Simulation summary

## Ta-Nb-Rh-In compound TaNbRh2In (Cmcm)
optPBE-vdW results
formation energy: -0.37 eV per atom

## Pd3PtS8 (palladium platinum sulfide) (P-3m1)
SCAN+rVV10 results
formation energy: -0.40 eV per atom

## CoAlSi (cobalt aluminum silicide) (P21/m)
SevenNet-0 (machine-learned potential) results
formation energy: -0.54 eV per atom

## BaSrWAlO6 (F-43m)
DFT (LDA) results
formation energy: -3.25 eV per atom

## ScInN2 (C2/m)
DFT-PBEsol results
formation energy: -0.94 eV per atom

## BC3Nb3Ta (Cm)
N12 results
formation energy: -0.27 eV per atom

## BrCaNSr (P2/m)
DFT-PBEsol results
formation energy: -1.47 eV per atom

## Ca-Ru-Cu compound CaRuCu2 (R3m)
DFT (r2SCAN) results
formation energy: 0.17 eV per atom

## W-Ni compound WNi4 (I4/m)
rVV10 results
remark: doubtful: it includes the strain energy of another functional's geometry
formation energy: -0.08 eV per atom

## Ni-Cu-Al compound NiCu3Al2 (Cmmm)
r2SCAN+rVV10 results
formation energy: -0.27 eV per atom

## Fe2Ga2Ge (P-3m1)
DFT (r2SCAN) results
remark: not the ground state
formation energy: 0.00 eV per atom

## Pd3Si2 (palladium silicide) (P-3m1)
DFT (LDA) results
formation energy: -0.54 eV per atom

## PbZrO3 (lead zirconium oxide) (R-3)
DFT-PBEsol results
formation energy: -2.49 eV per atom

## Hf-Zn-Ag compound Hf6ZnAg5 (Cmm2)
PET-OMat-S (machine-learned potential) results
formation energy: -0.14 eV per atom

## K-Mg-Cd-Bi compound KMg2Cd2Bi3 (R-3m)
hybrid DFT (HSE06) results
formation energy: -0.31 eV per atom

## YVB4 (yttrium vanadium boride) (P6/mmm)
MS1 results
formation energy: -0.64 eV per atom